{"compound": "A-lanthanum(III) oxide", "system": "pair made of interstitial H and a Zr substitutional on La, charge +1, spin 1/2, about C1 symmetry, nucleus: H with 1 O at 1.02 Å, 1 Zr at 2.42 Å and 3 La at 2.69 to 2.91 Å, part of the defect and with the most spin", "method": "DD-PBE0 on HSE06 geometries", "remark": "this charge is never the stable one", "¹H isotropic hyperfine coupling constant [MHz]": 9.30, "T(¹H) (A∥ = A_iso + 2T) [MHz]": 28.0, "integrated spin magnetization in the atom's Voronoi volume [electrons]": 0.340}
{"compound": "BN", "space_group": "F-43m", "system": "interstitial H next to interstitial H, charge +1, spin 1/2, about C3v symmetry, nucleus: H with 1 B at 1.31 Å, part of the defect and with the most spin", "method": "HSE06", "remark": "this charge is never the stable one", "¹H isotropic hyperfine coupling constant [MHz]": 885, "T(¹H) (A∥ = A_iso + 2T) [MHz]": 28.0, "integrated spin magnetization in the atom's Voronoi volume [electrons]": 0.337, "net s-electron spin within the atom's projector augmented-wave sphere [electrons]": 0.219, "net p-electron spin within the atom's projector augmented-wave sphere [electrons]": 0.014}
{"compound": "α-Al2O3", "space_group": "R-3c", "system": "La on Al's site next to interstitial H, charge 0, spin 1/2, about C1 symmetry, nucleus: H with 2 Al at 1.90 to 2.02 Å, 6 O at 1.97 to 2.15 Å and 1 La at 2.82 Å, part of the defect and with the most spin", "method": "HSE06", "remark": "this charge is never the stable one", "¹H isotropic hyperfine coupling constant [MHz]": 1404, "T(¹H) (A∥ = A_iso + 2T) [MHz]": 7.20, "integrated spin magnetization in the atom's Voronoi volume [electrons]": 0.658, "net s-electron spin within the atom's projector augmented-wave sphere [electrons]": 0.365, "net p-electron spin within the atom's projector augmented-wave sphere [electrons]": 0.001}
{"compound": "2H-aluminum nitride", "system": "pair made of interstitial H and a Ge substitutional on Al, charge +1, spin 1/2, about Cs symmetry, nucleus: H with 3 Al at 1.93 to 1.99 Å and 3 N at 2.10 to 2.16 Å, part of the defect and with the most spin", "method": "PBEsol on HSE06 geometries", "remark": "this charge is never the stable one", "¹H isotropic hyperfine coupling constant [MHz]": 1013, "T(¹H) (A∥ = A_iso + 2T) [MHz]": -0.86, "integrated spin magnetization in the atom's Voronoi volume [electrons]": 0.489}
{"compound": "rutile titania", "space_group": "P4₂/mnm", "system": "pair made of interstitial H and a Mg substitutional on Ti, charge 0, spin 1/2, about C1 symmetry, nucleus: H with 1 O at 0.98 Å and 1 Ti at 2.37 Å, part of the defect, 3.3 Å from the atom with the most spin", "method": "PBEsol on HSE06 geometries", "remark": "this charge is never the stable one", "¹H isotropic hyperfine coupling constant [MHz]": 0.53, "T(¹H) (A∥ = A_iso + 2T) [MHz]": 1.22, "integrated spin magnetization in the atom's Voronoi volume [electrons]": 0.000}
{"compound": "monoclinic HfO2", "space_group": "P21/c", "system": "Ta on Hf's site next to interstitial H, charge -1, spin 1/2, about C1 symmetry, nucleus: H with 1 Ta at 1.79 Å and 1 Hf at 2.18 Å, part of the defect, 1.79 Å from the atom with the most spin", "method": "PBEsol on HSE06 geometries", "¹H isotropic hyperfine coupling constant [MHz]": -16.7, "T(¹H) (A∥ = A_iso + 2T) [MHz]": 5.86, "integrated spin magnetization in the atom's Voronoi volume [electrons]": 0.005}
{"compound": "beta-Ga2O3", "space_group": "C2/m", "system": "Li on Ga's site next to interstitial H, charge +1, spin 1, on the Ga site with 4 O at a mean 1.84 Å, about Cs symmetry, nucleus: H with 1 O at 0.97 Å, part of the defect, 3.39 Å from the atom with the most spin", "method": "PBEsol on HSE06 geometries", "¹H isotropic hyperfine coupling constant [MHz]": -0.33, "T(¹H) (A∥ = A_iso + 2T) [MHz]": 0.91, "integrated spin magnetization in the atom's Voronoi volume [electrons]": 0.000}
{"compound": "cubic Y2O3", "space_group": "Ia-3", "system": "N on O's site next to interstitial H, charge -1, spin 1/2, about C1 symmetry, nucleus: H with 1 N at 1.03 Å and 3 Y at 2.37 to 2.53 Å, part of the defect, 2.53 Å from the atom with the most spin", "method": "PBEsol on HSE06 geometries", "remark": "this charge is never the stable one", "¹H isotropic hyperfine coupling constant [MHz]": -0.34, "T(¹H) (A∥ = A_iso + 2T) [MHz]": 0.84, "integrated spin magnetization in the atom's Voronoi volume [electrons]": 0.003}
{"compound": "monoclinic zirconium oxide", "space_group": "P2₁/c", "system": "pair made of interstitial H and a Ca substitutional on Zr, charge 0, spin 1/2, about C1 symmetry, nucleus: H with 1 O at 0.98 Å, 1 Ca at 2.21 Å and 1 Zr at 2.45 Å, part of the defect, 3.01 Å from the atom with the most spin", "method": "HSE06", "remark": "this charge is never the stable one", "¹H isotropic hyperfine coupling constant [MHz]": -0.49, "T(¹H) (A∥ = A_iso + 2T) [MHz]": 2.17, "integrated spin magnetization in the atom's Voronoi volume [electrons]": 0.000}
{"compound": "ZrSiO₄ (zirconium orthosilicate)", "space_group": "I4₁/amd", "system": "pair made of interstitial H and interstitial H, charge +1, spin 1/2, about C1 symmetry, nucleus: H with 1 O at 0.99 Å, part of the defect, 2.6 Å from the atom with the most spin", "method": "r2SCAN on HSE06 geometries", "remark": "this charge is never the stable one", "¹H isotropic hyperfine coupling constant [MHz]": 15.8, "T(¹H) (A∥ = A_iso + 2T) [MHz]": 3.65, "integrated spin magnetization in the atom's Voronoi volume [electrons]": 0.015}
{"compound": "cubic indium(III) phosphide", "space_group": "F4̄3m", "system": "pair made of interstitial H and a N substitutional on P, charge 0, spin 1/2, about C3v symmetry, nucleus: H with 1 N at 1.03 Å, part of the defect, 2.32 Å from the atom with the most spin", "method": "DD-PBE0 on HSE06 geometries", "¹H isotropic hyperfine coupling constant [MHz]": -18.2, "T(¹H) (A∥ = A_iso + 2T) [MHz]": 17.5, "integrated spin magnetization in the atom's Voronoi volume [electrons]": 0.199}